compound, symmetry, system, method, remark, result
C20H20F6O4PS12, "P-1, no. 2", +1.5% uniaxial strain along [010], r²SCAN+D4, -, density of states within about 0.4 eV of the Fermi energy 0.068 states/eV per atom
Ge2Pb9C5, "R3m, no. 160", -, EV93, -, density of states within about 0.4 eV of the Fermi energy 0.422 states/eV per atom
U4B3C5, Pmm2, -, DFT (PBEsol), -, density of states within about 0.4 eV of the Fermi energy 1.082 states/eV per atom
Ag3AuIn8, "I4/m, no. 87", -, HSE06 hybrid DFT, doubtful, density of states within about 0.4 eV of the Fermi energy 0.312 states/eV per atom
TiSn3S4Te4, "C2, no. 5", -, DFT-LDA, -, density of states within about 0.4 eV of the Fermi energy 0.417 states/eV per atom
PtSn2Ta2S10, "P-3m1, no. 164", on the lattice of PtSn2V2S10, rev-vdW-DF2, -, density of states within about 0.4 eV of the Fermi energy 0.244 states/eV per atom
MoPt4Se10, C2/m, -, DFT-LDA, -, density of states within about 0.4 eV of the Fermi energy 0.404 states/eV per atom; spin polarisation near the Fermi level 11.05 %; maximum spin magnetic moment on a single atom 1.019 μ_B
Na3Ag3Zn2NiO6, "P31m, no. 157", -, r2SCAN meta-GGA, "doubtful: the average over energy may be far from the value at the Fermi level itself, and can even change the other way", density of states within about 0.4 eV of the Fermi energy 0.238 states/eV per atom
Nb4CoPt3Al4, "Pm, no. 6", -, DFT (PBEsol), -, density of states within about 0.4 eV of the Fermi energy 0.627 states/eV per atom
AmBi, "R-3m, no. 166", -, SCAN+rVV10, -, density of states within about 0.4 eV of the Fermi energy 2.289 states/eV per atom; maximum spin magnetic moment on a single atom 6.663 μ_B
ordered Au2Zn0.5Cd0.5O4, "F-43m, no. 216", -, DFT-LDA, "doubtful: the cells may be in different spin or electronic states, so their differences needn't come from the stated change", density of states within about 0.4 eV of the Fermi energy 0.885 states/eV per atom
Li9Mg2ZnO3, "P-3m1, no. 164", -, r2SCAN meta-GGA, -, density of states within about 0.4 eV of the Fermi energy 0.385 states/eV per atom
Sc3Fe2Ru6Ni, R-3m, -, r2SCAN meta-GGA, -, density of states within about 0.4 eV of the Fermi energy 0.996 states/eV per atom; spin polarisation near the Fermi level -25.48 %; maximum spin magnetic moment on a single atom 2.834 μ_B
CoNiZrSi2, F222, on the lattice of CoPdZrSi2, r2SCAN meta-GGA, -, density of states within about 0.4 eV of the Fermi energy 0.469 states/eV per atom; spin polarisation near the Fermi level -2.69 %; maximum spin magnetic moment on a single atom 1.034 μ_B
YGe3, I4/mmm, -, HSE06 hybrid DFT, -, density of states within about 0.4 eV of the Fermi energy 0.368 states/eV per atom
Hf6CN5, "C2/m, no. 12", -2.4% uniaxial strain along [010], DFT (PBEsol), -, density of states within about 0.4 eV of the Fermi energy 0.258 states/eV per atom; strain energy Es 8.715 meV/atom; uniaxial stress σ (positive in tension) -10.41 GPa